Calculated properties

## Ba3ZnIn2 (Cmmm)
DFT-r2SCAN results
unscreened plasma energy of free electrons: 3.86 eV
least unscreened plasma energy over polarisations: 3.53 eV
lowest plasmon: 8.65 eV
plasmonic quality −ε1/ε2 at 633 nm: 0.55
sunlight absorbed by an opaque piece: 37 %
daylight through a 10 nm film: 33 %

## VCoCuGa (F-43m)
DFT-r2SCAN results
mean electron effective mass: 0.95 electron masses

## Sr2Pd3Au (R-3m)
DFT-r2SCAN results
states at the Fermi level per eV per atom of its element (Sr 4d): 0.36
states at the Fermi level per eV per atom of its element (Pd 4d): 0.20
states at the Fermi level per eV per atom of its element (Au 5d): 0.080

## Mn5Cr4O12 (P-1)
r2SCAN+U results
bulk modulus: 177 GPa

## YVRh2Sb2 (Pmn21)
r2SCAN+SOC results
valence spin splitting: 0.00 meV
valence spin splitting coefficient α: 0.15 eV Å
conduction spin splitting: 19 meV

## HfCoNiPt (Pmmm)
DFT-r2SCAN results
elastic constant (C11): 303 GPa
elastic constant (C12): 153 GPa
elastic constant (C13): 140 GPa
elastic constant (C22): 319 GPa
elastic constant (C23): 170 GPa
elastic constant (C33): 352 GPa

## MgRhZn (Imma)
DFT-r2SCAN results
bulk modulus: 121 GPa

## C14H16CuN2O6 (P-1)
r2SCAN+rVV10 results
electrons per atom (filled shells, C 2p): 2.7
band centre from the valence band top (filled shells, C 2p): -5.59 eV
electrons per atom (filled shells, O 2p): 4.7
band centre from the valence band top (filled shells, O 2p): -4.24 eV

## MgCu5 (C2/m)
DFT-r2SCAN results
width of hyperbolic range: 0.00 eV
mean interband ε2 from 800 to 2500 nm: 14

## Sr2Cu2In3 (C2/m)
DFT-r2SCAN results
states at the Fermi level per eV per atom of its element (Sr 4d): 0.49
states at the Fermi level per eV per atom of its element (Cu 3d): 0.097
states at the Fermi level per eV per atom of its element (In 5s): 0.061
states at the Fermi level per eV per atom of its element (In 5p): 0.45

## CuAsO4 (C2/c)
DFT-r2SCAN results
hole mass (along b): 3.0 m_e
hole mass (at 19° from a): 3.4 m_e
hole mass (at 19° from the normal to the ab plane): 11 m_e

## Cs4NpPu3Se8 (R-3m)
r2SCAN+rVV10 results
mean Bader basin volume (Cs): 38.0 Å³
mean Bader basin volume (Np): 22.6 Å³
mean Bader basin volume (Pu): 22.2 Å³
mean Bader basin volume (Se): 37.3 Å³

## spinel Mg2GeO4
DFT-r2SCAN results
field gradient Vzz (Mg): 0.94 ×10²¹ V/m²
field gradient's asymmetry (Mg): 0.00
quadrupole coupling size (Mg): 4.50 MHz
highest NQR line (Mg): 1.35 MHz
field gradient Vzz (Ge): 0.00 ×10²¹ V/m²
field gradient Vzz (O): 11.3 ×10²¹ V/m²

## Sc4AuZnGa2 (R-3m)
DFT-r2SCAN results
interband ε2 (3 eV): 14
interband ε2 (5 eV): 7.7

## LaAg4Al (F-43m)
DFT-r2SCAN results
mean Bader charge (La): 1.50 e
mean Bader charge (Ag): -0.36 e
mean Bader charge (Al): -0.07 e

## Y4Cu2AgAl (R-3m)
DFT-r2SCAN results
interband ε2 (0.5 eV): 71
interband ε2 (0.75 eV): 36
interband ε2 (1 eV): 21
interband ε2 (1.25 eV): 16
interband ε2 (1.5 eV): 13
interband ε2 (2 eV): 12